Calculated properties

r2SCAN run on AgSn₂Sr (Cmcm, #63) finished: colour CIELAB (L*) = 74, colour CIELAB (a*) = 0.00, colour CIELAB (b*) = -1, colour CIELAB (C*) = 1
HSE06 run on BiMgO₅P (P2₁/c, #14) finished: calculated least direct gap = 5.48 eV, calculated band gap with spin-orbit coupling = 4.78 eV, calculated least direct gap with spin-orbit coupling = 4.83 eV
r2SCAN run on Be₂F₆Mg (C2/c, #15) finished: distance to the next valence band = 0.01 eV
r2SCAN run on Ga₈RhSc₂ (P4/mmm, #123) finished: plasma frequency = 5.15 eV, rms Fermi velocity = 7.58 ×10⁵ m/s, resistivity times mean free path = 15.0 ×10⁻¹⁶ Ω m², lowest plasma frequency = 4.19 eV, highest plasma frequency = 5.56 eV, resistivity times mean free path along best axis = 13.1 ×10⁻¹⁶ Ω m²